Computed values

orthorhombic Pa3B2C4 in Immm, no. 71 by r2SCAN meta-GGA => enthalpy of formation -0.64 eV per atom
monoclinic Ca3AgSn3 in C2/m, no. 12 by r2SCAN meta-GGA => enthalpy of formation -0.67 eV per atom
CrTi2O6 in C2/m by r²SCAN+U => enthalpy of formation -2.76 eV per atom
ScNi4P3 in P4/mmm by r2SCAN meta-GGA => enthalpy of formation -0.83 eV per atom
bismuthinite (bismuth trisulfide) by optB88-vdW => enthalpy of formation -0.43 eV per atom [experiment: formation enthalpy -143.1 kJ/mol (orthorhombic, 298 K)]
Bi2MgMnO6 in P21/c by r²SCAN+U => enthalpy of formation -1.86 eV per atom
orthorhombic K2LiNbSe4 in Fddd, no. 70 by r²SCAN+rVV10 => enthalpy of formation -1.26 eV per atom
Cs2SnSe3 in C2/m by r²SCAN+rVV10 => enthalpy of formation -1.11 eV per atom
rhombohedral Sc2GeTe4 in R-3m, no. 166 by r²SCAN+rVV10 => enthalpy of formation -0.97 eV per atom
tetragonal CaZrV2O8 in I-4m2, no. 119 by r2SCAN meta-GGA => enthalpy of formation -3.06 eV per atom
Zr4N3 in R-3m by r2SCAN meta-GGA => enthalpy of formation -1.68 eV per atom
rhombohedral Ag4CuBr5 in R3m, no. 160 by r2SCAN meta-GGA => enthalpy of formation -0.39 eV per atom
orthorhombic CsVO3 (caesium metavanadate) in Pbcm, no. 57 by r²SCAN+rVV10 => enthalpy of formation -2.59 eV per atom
tetragonal AgCu2TaSe4 in P-42m, no. 111 by r²SCAN+rVV10 => enthalpy of formation -0.53 eV per atom
orthorhombic TiAsTe in Immm, no. 71 by r²SCAN+rVV10 => enthalpy of formation -0.79 eV per atom
tetragonal TiNi6Ga in P4/mmm, no. 123 by r2SCAN meta-GGA => enthalpy of formation -0.38 eV per atom